Calculated properties

- alpha-cristobalite SiO2 (101) surface carrying 4.9 × 10¹⁴ single silanols/cm², band of the bend of OH bonded to Hf and Si (one mode per cell) at the reacting site after the step O-Hf(NEtMe)(OH)2* + H2O → O-Hf(OH)3* + HNEtMe (earlier: Hf(NEtMe)4 binds at O-H and loses NEtMe as HNEtMe, then H2O replaces the grafted group's NEtMe with OH, releasing HNEtMe (twice)), cell area 1.6 nm²: rev-vdW-DF2 (remark: not checked against measurements; the product may have lower forms) IIR per cell (E ⊥ surface) 4.0 km/mol
- hydroxylated m-HfO2(-111) with 2.3 terminal and 2.3 bridging OH groups per nm², band of the Hf-O stretch of OH bonded to Hf and Ru (one mode per cell) at the reacting site after the step O-H* + Ru(EtCp)(dmpd) → O-Ru(EtCp)* + Hdmpd (dmpd = 2,4-dimethylpentadienyl), cell area 1.3 nm²: rev-vdW-DF2 (remark: not checked against measurements; the product may have lower forms) IIR per cell (E ⊥ surface) 0.3 km/mol
- clean Si(100)-p(2×2) with buckled dimers, band of the rock of CH3 bonded to Si (mixed with the antisymmetric Si-C stretch of CH3 bonded to Si; the 2nd highest in wavenumber of 3 such; one mode per cell) at the reacting site after the step SiMe3Cl → SiMe3* + Cl*, cell area 1.2 nm²: PBEsol (remark: not checked against measurements; the product may have lower forms; rough, from few k-points) IIR per cell (in-plane, x + y) 8.7 km/mol
- Ru(0001) with no preadsorbed species, band of the symmetric Ru-B stretch of B bonded to three Ru (one mode per cell) at the reacting site after the step BH3 → BH2* + H*, cell area 1.0 nm²: r²SCAN+rVV10 (remark: not checked against measurements; the product may have lower forms) IIR per cell (E ⊥ surface) 0.0 km/mol
- Mo(110) with no preadsorbed species, band of the symmetric C-H stretch of CH3 bonded to C (one mode per cell) at the reacting site after the step Pt(MeCp)Me3 → Pt(MeCp)Me2* + Me*, cell area 1.1 nm²: rev-vdW-DF2 (remark: not checked against measurements; other bonds also changed, which the equation doesn't show; the product may have lower forms) IIR per cell (E ⊥ surface) 21 km/mol
- (0001)-oriented β-Si3N4 with 6.0 NH2 and 6.0 NH surface species per nm², band of the C-C stretch of CH bonded to two C and Ru (the lower in wavenumber of 2 such; one mode per cell) at the reacting site after the step N-H* + RuCp2 → N-Ru(C5H5)* + CpH, cell area 1.5 nm²: r²SCAN+rVV10 (remark: not checked against measurements; the product may have lower forms) IIR per cell (E ⊥ surface) 9.6 km/mol
- amorphous InGaZnO4 with a surface OH density of 6.9 nm⁻², band of the O-H stretch of OH bonded to Ga and In (one mode per cell) at the reacting site after the step O-SiH2(NEt2)* + H2O → O-SiH2(OH)* + HNEt2 (earlier: SiH2(NEt2)2 binds at O-H and loses NEt2 as HNEt2), cell area 1.2 nm²: r²SCAN+rVV10 (remark: not checked against measurements; one small patch, and a learned potential made the glass; the product may have lower forms) IIR per cell (E ⊥ surface) 30 km/mol
- AlN(10-10) with NH2 and H coadsorbed one per site on all first-layer Al and N atoms respectively, band of the scissor of NH2 bonded to Al (mixed with the scissor of NH2 bonded to Hf; 4 modes per cell) at the reacting site before the step N-H* + N-Hf(NH2)3* → (N)2Hf(NH2)2* + NH3 (earlier: HfCl4 binds at N-H and loses Cl as HCl, then NH3 replaces the grafted group's Cl with NH2, releasing HCl (three times)), cell area 0.9 nm²: PBEsol (remark: not checked against measurements; another conformer than in r2SCAN+rVV10) IIR per cell (E ⊥ surface) 45 km/mol
- Ir(111), with a quarter layer of O in fcc hollows (2×2), band of the bend of CH bonded to two C and Pt (mixed with the C-C stretch of CH bonded to two C and Pt; the highest in wavenumber of 6 such; one mode per cell) at the reacting site after the step Pt(MeCp)Me3 → C9H15Pt* + H* (Pt(MeCp)Me3 dissociates at a C-H bond of the ring's methyl), cell area 1.0 nm²: rev-vdW-DF2 (remark: not checked against measurements; the product may have lower forms) IIR per cell (E ⊥ surface) 0.1 km/mol
- hydroxylated (111) facet of bixbyite-structured In2O3 with 3.4 bridged OH groups/nm², band of the In-O stretch of O bonded to In and Mo (mixed with the Mo-Cl stretch of Cl bonded to Mo; one mode per cell) at the reacting site after the step O-H* + MoO2Cl2 → O-MoO2Cl* + HCl, cell area 1.8 nm²: PBEsol (remark: not checked against measurements; noisy force constants; the product may have lower forms; rough, from few k-points) IIR per cell (in-plane, x + y) 9.4 km/mol
- clean Ge(100)-p(2×2) with buckled dimers, band of the antisymmetric N-C stretch of CH3 bonded to N (mixed with the rock of CH3 bonded to N; the higher in wavenumber of 2 such; 4 modes per cell) at the reacting site after the step Hf(NMe2)4 → Hf(NMe2)3* + NMe2*, cell area 1.3 nm²: PBEsol (remark: not checked against measurements; another conformer than in r2SCAN+rVV10; the product may have lower forms) IIR per cell (E ⊥ surface) 8.2 km/mol